Calculated properties

r²SCAN run on SnPd2Te (P2_1/c, No. 14) finished: EFG V_zz (Sn) = 8.20 ×10²¹ V/m², asymmetry parameter of the electric field gradient at Sn = 0.64, EFG V_zz (Te) = 11.3 ×10²¹ V/m², asymmetry parameter of the electric field gradient at Te = 0.62
r2SCAN+rVV10 run on SnAg3Y2Te6 (C2/m, No. 12) finished: EFG V_zz (Y) = -0.82 ×10²¹ V/m², asymmetry parameter of the electric field gradient at Y = 0.87, EFG V_zz (Sn) = 4.92 ×10²¹ V/m², asymmetry parameter of the electric field gradient at Sn = 0.23
r²SCAN run on TiYGe (P4/nmm, No. 129) finished: EFG V_zz (Y) = -2.84 ×10²¹ V/m², asymmetry parameter of the electric field gradient at Y = 0.00, EFG V_zz (Ti) = -0.38 ×10²¹ V/m², asymmetry parameter of the electric field gradient at Ti = 0.00, Ti quadrupolar coupling constant C_Q (absolute value) = 2.29 MHz, highest pure quadrupole resonance frequency of titanium = 0.491 MHz
r²SCAN run on Ga2Pt8Nb (C2/m, No. 12) finished: EFG V_zz (Nb) = -2.77 ×10²¹ V/m², asymmetry parameter of the electric field gradient at Nb = 0.57, Nb quadrupolar coupling constant C_Q (absolute value) = 21.5 MHz, highest pure quadrupole resonance frequency of niobium = 3.48 MHz, EFG V_zz (Ga) = 4.91 ×10²¹ V/m², asymmetry parameter of the electric field gradient at Ga = 0.62